Formula & Symmetry & Case & Functional & Substitution energy E_sub [eV] \\
\hline
HfTi4N4 & I4/m & Bi substituting for Ti, 1 in 16 & HSE06 & 8.5 \\
SnGeSi4 & P3m1, No. 156 & As-on-Sn substitution (next to 1 Ge and 3 Si), substituted fraction x = 1/6 & r2SCAN & 0.1 \\